Relaxed structures from a DFT study of these cases:
- tris(methylcyclopentadienyl)yttrium adsorbed on a full inhibitor layer of butanethiol (bound by BuSH → C4H9S* + ½ H2; 5.6 per nm²) on bare TiN(100)
- the reaction [C4H9S]* + Y(MeCp)3 → MeCp* + [C4H9S]Y(MeCp)2 (Y(MeCp)3 = tris(methylcyclopentadienyl)yttrium) at a full inhibitor layer of butanethiol (bound by BuSH → C4H9S* + ½ H2; 5.6 per nm²) on bare TiN(100)
- the reaction Y(MeCp)3 → C18H20Y* + H* (by C-H scission, on the surface's metal atoms; Y(MeCp)3 = tris(methylcyclopentadienyl)yttrium) at a full inhibitor layer of butanethiol (bound by BuSH → C4H9S* + ½ H2; 5.6 per nm²) on bare TiN(100)
- the reaction Y(MeCp)3 → Y(MeCp)2* + MeCp* (Y(MeCp)3 = tris(methylcyclopentadienyl)yttrium) at a full inhibitor layer of butanethiol (bound by BuSH → C4H9S* + ½ H2; 5.6 per nm²) on bare TiN(100)
- tris(methylcyclopentadienyl)yttrium adsorbed on a full inhibitor layer of butanethiol (bound by BuSH → C4H9S* + ½ H2; 5.6 per nm²), less one molecule per cell, on bare TiN(100)
- the reaction [C4H9S]* + Y(MeCp)3 → MeCp* + [C4H9S]Y(MeCp)2 (Y(MeCp)3 = tris(methylcyclopentadienyl)yttrium) at a full inhibitor layer of butanethiol (bound by BuSH → C4H9S* + ½ H2; 5.6 per nm²), less one molecule per cell, on bare TiN(100)
- the reaction Y(MeCp)3 → Y(MeCp)2* + MeCp* (Y(MeCp)3 = tris(methylcyclopentadienyl)yttrium) at a full inhibitor layer of butanethiol (bound by BuSH → C4H9S* + ½ H2; 5.6 per nm²), less one molecule per cell, on bare TiN(100)

They can include metastable forms and reference structures, such as a clean host or a free molecule. Learned potentials proposed many of the starting structures, and made any amorphous part.

A slab (C54H102N80S9Ti80Y), relaxed in r2SCAN+rVV10 with the first 80 atoms held:
326
Lattice="13.3585 0 0 0 13.3585 0 0 0 32.5" pbc="T T F"
N 0 0 6
N 6.679 0 6
Ti 4.676 0.668 6
Ti 11.355 0.668 6
N 2.672 1.336 6
N 9.351 1.336 6
Ti 0.668 2.004 6
Ti 7.347 2.004 6
N 5.343 2.672 6
N 12.023 2.672 6
Ti 3.34 3.34 6
Ti 10.019 3.34 6
N 1.336 4.008 6
N 8.015 4.008 6
Ti 6.011 4.676 6
Ti 12.691 4.676 6
N 4.008 5.343 6
N 10.687 5.343 6
Ti 2.004 6.011 6
Ti 8.683 6.011 6
N 0 6.679 6
N 6.679 6.679 6
Ti 4.676 7.347 6
Ti 11.355 7.347 6
N 2.672 8.015 6
N 9.351 8.015 6
Ti 0.668 8.683 6
Ti 7.347 8.683 6
N 5.343 9.351 6
N 12.023 9.351 6
Ti 3.34 10.019 6
Ti 10.019 10.019 6
N 1.336 10.687 6
N 8.015 10.687 6
Ti 6.011 11.355 6
Ti 12.691 11.355 6
N 4.008 12.023 6
N 10.687 12.023 6
Ti 2.004 12.691 6
Ti 8.683 12.691 6
Ti 0 0 8.112
Ti 6.679 0 8.112
N 4.676 0.668 8.112
N 11.355 0.668 8.112
Ti 2.672 1.336 8.112
Ti 9.351 1.336 8.112
N 0.668 2.004 8.112
N 7.347 2.004 8.112
Ti 5.343 2.672 8.112
Ti 12.023 2.672 8.112
N 3.34 3.34 8.112
N 10.019 3.34 8.112
Ti 1.336 4.008 8.112
Ti 8.015 4.008 8.112
N 6.011 4.676 8.112
N 12.691 4.676 8.112
Ti 4.008 5.343 8.112
Ti 10.687 5.343 8.112
N 2.004 6.011 8.112
N 8.683 6.011 8.112
Ti 0 6.679 8.112
Ti 6.679 6.679 8.112
N 4.676 7.347 8.112
N 11.355 7.347 8.112
Ti 2.672 8.015 8.112
Ti 9.351 8.015 8.112
N 0.668 8.683 8.112
N 7.347 8.683 8.112
Ti 5.343 9.351 8.112
Ti 12.023 9.351 8.112
N 3.34 10.019 8.112
N 10.019 10.019 8.112
Ti 1.336 10.687 8.112
Ti 8.015 10.687 8.112
N 6.011 11.355 8.112
N 12.691 11.355 8.112
Ti 4.008 12.023 8.112
Ti 10.687 12.023 8.112
N 2.004 12.691 8.112
N 8.683 12.691 8.112
Ti 4.694 0.655 10.213
Ti 11.372 0.671 10.22
N 2.677 1.336 10.234
Ti 0.652 1.998 10.209
Ti 7.363 2.022 10.241
Ti 10.022 3.322 10.245
Ti 5.997 4.662 10.245
Ti 12.7 4.686 10.222
N 10.681 5.347 10.24
Ti 1.982 6.005 10.241
Ti 8.664 6.025 10.212
Ti 4.681 7.335 10.241
Ti 11.338 7.373 10.221
Ti 0.677 8.689 10.224
Ti 7.329 8.678 10.237
Ti 3.333 10.001 10.232
Ti 10.023 10.034 10.224
Ti 12.676 11.345 10.232
Ti 6.027 11.357 10.224
Ti 2.017 12.666 10.203
Ti 8.675 12.7 10.245
N 6.685 0.011 10.268
N 9.36 1.332 10.279
N 5.342 2.667 10.273
N 12.024 2.68 10.261
Ti 3.338 3.361 10.255
N 1.329 4.002 10.274
N 8.016 4.015 10.276
N 3.994 5.345 10.282
N 6.671 6.669 10.273
N 13.344 6.692 10.266
N 2.672 7.999 10.273
N 9.338 8.031 10.263
N 5.336 9.351 10.27
N 12.023 9.352 10.265
N 1.331 10.685 10.263
N 8.019 10.684 10.269
N 4.019 12.005 10.257
N 10.683 12.036 10.27
N 0.01 13.342 10.26
N 4.623 0.62 12.248
Ti 2.692 1.334 12.212
N 0.711 1.934 12.241
Ti 10.679 5.349 12.222
N 8.725 6.055 12.244
N 2.079 12.699 12.222
N 11.441 0.694 12.254
N 7.42 2.039 12.295
N 5.941 4.641 12.309
N 12.651 4.745 12.283
N 1.909 5.981 12.298
N 11.279 7.341 12.284
N 4.724 7.371 12.277
N 0.718 8.71 12.261
N 7.277 8.653 12.296
N 3.274 9.98 12.292
N 10.075 10.059 12.257
N 12.629 11.33 12.297
N 6.072 11.385 12.259
N 8.621 12.668 12.298
Ti 6.668 0.038 12.368
Ti 9.386 1.337 12.392
Ti 5.348 2.664 12.383
Ti 12.056 2.667 12.37
N 3.324 3.328 12.444
N 10.037 3.348 12.424
Ti 1.275 3.998 12.367
Ti 8.023 4.024 12.392
Ti 3.971 5.335 12.401
Ti 6.692 6.645 12.376
Ti 13.325 6.726 12.366
Ti 2.684 7.981 12.371
Ti 9.329 8.058 12.37
Ti 12.03 9.341 12.378
Ti 5.335 9.367 12.38
Ti 1.331 10.706 12.368
Ti 8.026 10.679 12.374
Ti 4.031 11.979 12.356
Ti 10.682 12.061 12.381
Ti 0.035 13.319 12.364
S 10.259 0.136 14.518
S 6.076 1.464 14.525
S 13.308 3.009 14.521
S 7.667 5.396 14.545
S 3.587 6.697 14.541
S 8.927 9.476 14.513
S 4.919 10.784 14.522
S 0.973 12.175 14.484
S 12.935 8.194 14.552
H 3.954 0.352 14.73
H 11.987 4.981 14.861
H 1.387 5.915 15.149
H 8.06 12.678 15.113
H 5.504 4.581 15.227
H 6.751 8.657 15.175
H 2.741 9.942 15.151
H 12.14 11.485 15.225
H 3.546 2.777 15.335
H 10.745 7.46 15.289
C 4.605 0.901 15.424
C 12.364 4.19 15.522
H 10.491 3.121 15.599
C 6.461 4.728 15.738
C 2.339 6.011 15.682
C 7.704 8.824 15.691
C 3.689 10.1 15.677
C 13.105 11.648 15.716
C 8.989 12.877 15.66
C 11.708 7.638 15.782
H 1.945 1.012 16.003
H 2.669 5.007 15.964
H 8.071 7.847 16.017
H 4.056 9.116 15.979
H 9.347 11.917 16.041
C 3.829 2.028 16.088
H 6.818 3.744 16.05
H 0.081 10.686 16.109
H 4.935 0.169 16.166
H 13.065 4.662 16.217
H 12.065 6.687 16.176
C 11.228 3.536 16.297
H 12.655 0.281 16.379
H 8.328 1.427 16.379
H 11.14 9.571 16.541
H 7.088 10.706 16.52
H 5.904 6.62 16.577
H 1.806 7.876 16.589
H 3.019 11.937 16.564
H 10.124 5.344 16.671
C 8.748 0.504 16.793
C 2.575 1.485 16.763
H 4.47 2.542 16.813
H 1.476 3.339 16.806
C 12.991 12.692 16.816
H 11.627 2.684 16.862
C 6.3 5.661 16.927
C 2.19 6.902 16.91
C 11.553 8.632 16.925
C 7.523 9.766 16.873
C 3.489 11.003 16.887
C 10.563 4.523 17.249
H 0.627 12.877 17.236
H 9.705 0.771 17.254
H 3.184 7.082 17.337
H 12.545 8.863 17.334
H 8.505 10.009 17.293
H 4.467 11.266 17.31
H 7.286 5.863 17.362
H 6.865 13.008 17.384
H 2.862 0.69 17.46
C 1.77 2.543 17.491
H 8.687 3.472 17.504
H 5.659 8.932 17.545
H 1.662 10.07 17.534
H 11.052 12.079 17.527
H 4.386 4.92 17.582
H 0.275 6.183 17.586
H 9.675 7.855 17.64
H 0.853 2.122 17.912
H 11.334 4.968 17.891
C 12.05 12.271 17.938
C 7.813 13.297 17.856
C 5.382 5.099 18.008
C 1.285 6.318 17.991
C 10.666 8.094 18.045
C 6.646 9.162 17.964
C 2.637 10.335 17.961
C 9.49 3.886 18.118
H 2.34 2.993 18.308
H 5.758 4.12 18.333
H 1.642 5.318 18.263
H 7.073 8.203 18.275
H 3.104 9.387 18.253
H 8.246 12.371 18.254
H 11.08 7.148 18.41
H 12.395 11.321 18.363
H 11.609 0.919 18.638
H 7.051 1.816 18.638
H 9.902 3.069 18.715
H 9.047 4.611 18.805
H 4.92 7.022 18.899
H 10.137 10.031 18.88
H 6.064 11.033 18.908
H 1.958 12.151 18.945
C 7.55 0.911 18.998
H 0.813 8.177 19.008
C 11.969 13.324 19.034
H 4.279 2.002 19.195
C 5.273 6.034 19.205
C 1.214 7.186 19.241
C 10.534 9.067 19.209
C 6.493 10.065 19.181
C 2.435 11.199 19.198
H 12.959 0.145 19.464
H 4.549 0.294 19.543
H 8.485 1.22 19.472
H 13.223 3.955 19.617
H 7.462 10.259 19.648
H 6.247 6.17 19.684
H 2.206 7.321 19.68
H 11.508 9.254 19.669
H 3.391 11.426 19.678
H 6.92 0.469 19.772
H 11.301 13.022 19.845
H 2.985 1.015 19.872
C 4.065 1.205 19.908
H 5.844 9.611 19.933
H 1.803 10.696 19.934
H 4.576 5.658 19.954
H 0.581 6.732 20.006
H 9.869 8.677 19.983
H 2.876 4.174 20.128
H 0.378 2.386 20.206
C 0.05 3.378 20.53
H 12.456 3.258 21.047
H 5.24 3.658 21.007
C 2.394 4.394 21.071
C 4.542 1.574 21.278
C 1.053 4.061 21.408
H 0.483 13.164 21.544
C 5.096 2.812 21.663
H 1.966 12.344 22.042
C 2.967 5.094 22.155
H 3.97 5.491 22.204
C 4.532 0.741 22.427
C 1.019 12.752 22.402
H 4.198 13.072 22.451
C 0.815 4.562 22.703
H 0.427 11.911 22.774
Y 2.715 2.593 22.97
C 5.388 2.766 23.044
H 12.898 1.835 23.11
H 13.245 4.461 23.245
C 1.996 5.174 23.179
C 1.221 0.422 23.471
C 5.055 1.473 23.514
H 5.835 3.559 23.627
C 0.399 1.557 23.705
H 2.118 5.664 24.135
C 2.199 0.399 24.489
H 5.188 1.111 24.523
H 2.978 13.018 24.592
C 0.881 2.231 24.846
C 2.011 1.523 25.321
H 0.466 3.126 25.284
H 2.598 1.773 26.194

A slab (C54H102N80S9Ti80Y), relaxed in r2SCAN+rVV10 with the first 80 atoms held:
326
Lattice="13.3585 0 0 0 13.3585 0 0 0 32.5" pbc="T T F"
N 0 0 6
N 6.679 0 6
Ti 4.676 0.668 6
Ti 11.355 0.668 6
N 2.672 1.336 6
N 9.351 1.336 6
Ti 0.668 2.004 6
Ti 7.347 2.004 6
N 5.343 2.672 6
N 12.023 2.672 6
Ti 3.34 3.34 6
Ti 10.019 3.34 6
N 1.336 4.008 6
N 8.015 4.008 6
Ti 6.011 4.676 6
Ti 12.691 4.676 6
N 4.008 5.343 6
N 10.687 5.343 6
Ti 2.004 6.011 6
Ti 8.683 6.011 6
N 0 6.679 6
N 6.679 6.679 6
Ti 4.676 7.347 6
Ti 11.355 7.347 6
N 2.672 8.015 6
N 9.351 8.015 6
Ti 0.668 8.683 6
Ti 7.347 8.683 6
N 5.343 9.351 6
N 12.023 9.351 6
Ti 3.34 10.019 6
Ti 10.019 10.019 6
N 1.336 10.687 6
N 8.015 10.687 6
Ti 6.011 11.355 6
Ti 12.691 11.355 6
N 4.008 12.023 6
N 10.687 12.023 6
Ti 2.004 12.691 6
Ti 8.683 12.691 6
Ti 0 0 8.112
Ti 6.679 0 8.112
N 4.676 0.668 8.112
N 11.355 0.668 8.112
Ti 2.672 1.336 8.112
Ti 9.351 1.336 8.112
N 0.668 2.004 8.112
N 7.347 2.004 8.112
Ti 5.343 2.672 8.112
Ti 12.023 2.672 8.112
N 3.34 3.34 8.112
N 10.019 3.34 8.112
Ti 1.336 4.008 8.112
Ti 8.015 4.008 8.112
N 6.011 4.676 8.112
N 12.691 4.676 8.112
Ti 4.008 5.343 8.112
Ti 10.687 5.343 8.112
N 2.004 6.011 8.112
N 8.683 6.011 8.112
Ti 0 6.679 8.112
Ti 6.679 6.679 8.112
N 4.676 7.347 8.112
N 11.355 7.347 8.112
Ti 2.672 8.015 8.112
Ti 9.351 8.015 8.112
N 0.668 8.683 8.112
N 7.347 8.683 8.112
Ti 5.343 9.351 8.112
Ti 12.023 9.351 8.112
N 3.34 10.019 8.112
N 10.019 10.019 8.112
Ti 1.336 10.687 8.112
Ti 8.015 10.687 8.112
N 6.011 11.355 8.112
N 12.691 11.355 8.112
Ti 4.008 12.023 8.112
Ti 10.687 12.023 8.112
N 2.004 12.691 8.112
N 8.683 12.691 8.112
Ti 4.693 0.655 10.222
Ti 11.373 0.666 10.223
N 2.679 1.336 10.236
Ti 0.662 1.998 10.215
Ti 7.365 2.016 10.23
Ti 5.996 4.659 10.246
Ti 12.71 4.685 10.22
N 10.682 5.342 10.242
Ti 1.982 6.006 10.229
Ti 8.663 6.024 10.209
Ti 4.681 7.339 10.234
Ti 11.335 7.367 10.217
Ti 0.677 8.689 10.224
Ti 7.331 8.677 10.233
Ti 3.332 10.007 10.229
Ti 10.027 10.034 10.224
Ti 12.677 11.344 10.231
Ti 6.031 11.36 10.22
Ti 2.018 12.67 10.207
Ti 8.679 12.699 10.244
N 6.687 0.01 10.264
N 9.366 1.331 10.283
N 5.34 2.664 10.28
N 12.027 2.678 10.27
Ti 10.015 3.321 10.252
Ti 3.328 3.362 10.253
N 1.331 4.002 10.255
N 8.014 4.015 10.275
N 3.994 5.347 10.28
N 6.67 6.668 10.268
N 13.342 6.692 10.264
N 2.672 8.003 10.268
N 9.338 8.03 10.258
N 12.024 9.348 10.266
N 5.337 9.355 10.267
N 1.331 10.687 10.262
N 8.023 10.682 10.271
N 4.02 12.009 10.262
N 10.684 12.034 10.269
N 0.011 13.344 10.261
Ti 2.679 1.344 12.226
Ti 10.673 5.34 12.224
N 8.724 6.049 12.246
N 6.081 11.387 12.246
N 2.076 12.704 12.228
N 4.63 0.628 12.289
N 11.438 0.694 12.26
N 0.695 1.94 12.255
N 7.419 2.044 12.254
Ti 12.074 2.678 12.325
N 5.931 4.637 12.296
N 12.652 4.72 12.312
N 1.906 5.986 12.271
N 11.272 7.333 12.266
N 4.728 7.375 12.264
N 0.717 8.712 12.268
N 7.276 8.651 12.288
N 3.274 9.984 12.291
N 10.075 10.054 12.264
N 12.634 11.328 12.296
N 8.634 12.667 12.31
Ti 6.687 0.027 12.38
Ti 9.394 1.331 12.393
Ti 5.346 2.646 12.374
N 3.329 3.336 12.432
N 10.031 3.347 12.427
Ti 1.287 4.023 12.396
Ti 8.017 4.027 12.392
Ti 3.971 5.344 12.389
Ti 6.687 6.648 12.379
Ti 13.323 6.711 12.367
Ti 2.676 7.998 12.372
Ti 9.33 8.044 12.368
Ti 12.029 9.335 12.368
Ti 5.337 9.366 12.372
Ti 1.337 10.71 12.374
Ti 8.037 10.669 12.371
Ti 4.04 11.996 12.36
Ti 10.687 12.062 12.393
Ti 0.028 13.314 12.356
S 6.397 1.39 14.518
H 1.704 1.531 14.527
S 7.562 5.419 14.521
S 3.532 6.807 14.493
S 12.917 8.085 14.517
S 8.932 9.372 14.521
S 4.963 10.786 14.491
S 0.985 12.127 14.503
S 10.35 0.071 14.554
S 0.42 3.545 14.663
H 5.411 4.463 15.05
H 6.751 8.521 15.118
C 1.707 2.38 15.233
H 2.678 2.883 15.159
H 1.32 6.123 15.172
H 2.778 10.036 15.189
H 12.197 11.298 15.227
H 10.743 7.341 15.315
H 8.218 12.565 15.299
H 4.344 0.499 15.461
C 6.288 4.754 15.641
C 2.278 6.229 15.681
C 7.695 8.668 15.655
C 3.749 10.153 15.682
C 13.174 11.429 15.705
C 9.214 12.647 15.748
C 5.368 0.645 15.822
H 9.178 2.93 15.791
C 11.736 7.454 15.764
H 8.055 7.679 15.947
H 9.584 11.628 15.891
H 10.437 4.14 15.999
H 2.577 5.233 16.015
H 4.084 9.156 15.974
H 0.191 10.434 15.953
H 5.779 13.008 16.01
H 6.712 3.844 16.072
H 12.09 6.464 16.075
H 5.443 6.62 16.301
C 9.885 3.351 16.515
H 1.713 8.122 16.499
H 7.115 10.529 16.543
C 1.49 1.83 16.631
H 11.304 9.382 16.58
H 3.212 12.029 16.577
H 2.079 0.908 16.721
H 0.443 1.538 16.74
C 5.92 5.74 16.739
H 12.557 13.229 16.696
H 10.594 2.556 16.753
H 4.82 2.402 16.93
C 2.169 7.191 16.852
C 11.71 8.431 16.938
C 7.504 9.56 16.87
C 3.644 11.072 16.89
C 13.07 12.296 16.949
H 8.583 0.941 16.971
C 9.158 0.019 17.086
C 5.413 1.495 17.083
H 6.839 6.07 17.22
H 3.173 7.449 17.2
H 12.742 8.625 17.243
H 6.44 1.835 17.252
H 4.057 4.841 17.327
H 8.484 9.749 17.323
H 4.65 11.289 17.266
H 0.716 12.566 17.287
H 10.174 0.311 17.377
H 9.538 6.035 17.366
H 5.583 8.809 17.487
H 2.912 3.088 17.63
H 1.809 10.237 17.622
H 1.26 3.683 17.68
C 9.163 3.91 17.697
H 0.36 6.364 17.683
H 11.327 11.34 17.747
C 1.869 2.778 17.755
C 5.011 5.111 17.79
H 12.117 4.196 17.862
H 9.863 7.842 17.858
C 6.581 8.947 17.916
H 7.562 12.171 17.869
C 9.078 5.281 17.979
C 1.369 6.628 18.022
C 2.811 10.459 18.006
H 5.466 4.178 18.13
C 10.913 7.952 18.145
C 12.342 11.586 18.078
H 3.9 0.407 18.157
H 6.939 7.943 18.158
H 9.16 11.568 18.217
C 8.564 12.486 18.173
C 4.925 0.752 18.319
H 3.249 9.494 18.282
H 12.838 10.63 18.269
H 1.829 5.691 18.352
H 11.265 6.95 18.425
H 5.527 13.204 18.45
H 10.966 1.921 18.684
H 8.235 2.18 18.737
C 8.375 3.246 18.665
H 4.382 6.981 18.722
C 12.147 3.791 18.864
H 0.877 8.56 18.89
C 4.752 5.994 19.006
H 6.094 10.766 19.011
H 2.239 12.296 19.01
C 1.674 2.138 19.12
C 8.196 5.488 19.071
H 2.287 1.24 19.224
C 1.293 7.597 19.196
C 6.487 9.764 19.198
H 10.538 9.841 19.155
C 2.705 11.336 19.244
H 11.783 13.346 19.207
H 0.633 1.853 19.266
C 11.559 2.586 19.29
C 10.979 8.865 19.362
C 12.287 12.393 19.364
H 4.407 2.51 19.481
C 7.743 4.217 19.484
H 7.903 6.441 19.483
H 7.716 0.489 19.648
C 4.997 1.597 19.583
H 5.667 6.145 19.58
H 2.286 7.789 19.61
C 8.499 13.092 19.568
H 4.011 5.541 19.671
H 12.007 9.027 19.694
H 7.471 9.88 19.66
H 3.692 11.542 19.667
H 13.291 12.619 19.731
H 9.448 0.199 19.85
H 6.026 1.897 19.792
H 1.948 2.82 19.927
H 5.829 9.281 19.925
C 12.806 4.363 19.984
H 0.055 5.257 19.967
H 0.668 7.216 20.005
H 2.102 10.856 20.018
H 10.43 8.424 20.196
H 11.754 11.854 20.151
H 7.032 4.012 20.27
H 8.274 12.323 20.311
Y 10.139 4.459 20.392
H 4.62 1.052 20.452
C 11.852 2.419 20.669
C 12.668 3.493 21.087
H 11.576 1.568 21.279
H 9.158 7.445 21.629
H 12.585 6.665 21.783
H 7.383 5.488 21.996
C 9.372 6.467 22.035
H 1.093 3.27 22.226
C 8.43 5.445 22.252
C 0.055 3.583 22.376
C 10.636 6.036 22.525
H 11.626 7.935 22.53
C 11.877 6.875 22.591
C 9.102 4.352 22.836
H 0.079 4.595 22.781
C 10.456 4.727 23.025
H 12.989 2.921 23.132
H 8.654 3.418 23.146
H 11.21 4.129 23.509
H 12.408 6.715 23.532
